cubic Y4Rh7Sb6 [#229]
functional: r²SCAN
mean Bader basin volume (Y): 14.7 Å³
mean Bader basin volume (Rh): 19.8 Å³
mean Bader basin volume (Sb): 22.9 Å³

trigonal TiVW [#156]
functional: r²SCAN
nearest neighbours (V–W): 2.65 Å
nearest neighbours (Ti–W): 2.72 Å